aqueous conversion of [TaO(C2H4NO2)(OH)3]⁻ (distorted octahedral, singlet, ligand bound by 1 amine N and 1 carboxyl O) to [Ta(C2H4NO2)(OH)5]⁻ (pentagonal bipyramidal, singlet, ligand bound by 1 amine N and 1 carboxyl O), balanced by liquid water; ligand, in any protonation state: glycinate by ωB97M-V/SMD//B3LYP-D4 with no outer waters (remark: not checked against measurements) -> ΔG°(25 °C) 20.1 kJ mol⁻¹
Pt(CH3)2(CO)2_ads + H_ads → Pt(CH3)(CO)2_ads + CH4_ads over PtSi(011) with Si termination (cell axes b < a < c) by RPBE//rev-vdW-DF2 (remark: this method puts whole depositions too far uphill) -> reaction energy for separately adsorbed reactants and products -0.61 eV
amorphous TiO2 surface bearing 4.1 OH groups per nm², reaction [C4H10O3P]H* + HfCl4 → [C4H10O3P]HfCl3* + HCl at a full inhibitor layer of butylphosphonic acid (bound by BuPO3H2 + OH* → PC4H10O3* + H2O; 3.4 per nm²), 1.46 nm² periodic slab model by ωB97M-V//r2SCAN+rVV10 (remark: not checked against measurements; an unconfirmed saddle; one patch of a glass that a learned potential made) -> TS energy relative to separated reactants -0.90 eV, Ea from the adsorbed state 0.90 eV
Cl substituting for Al at the RuAl(110)/Si-terminated 3C-SiC(111) coincidence interface, one impurity atom per 1.64 nm², near-coincidence match of 13:20 surface cells, in-plane rotation 16.1°, misfit accommodated by straining SiC 0.8% and -1.3% by DFT (r2SCAN) (remark: this method missed its lab check; an idealized interface, with no sites tried inside the SiC; the host has moments that may be an artifact; includes a transfer of charge that parted faces wouldn't have) -> ΔW_sep per solute atom (Rice-Wang), solute on the SiC fracture surface, negative for embrittlement -2.08 eV, ΔW_sep/A, solute on the SiC fracture surface -0.20 J m-2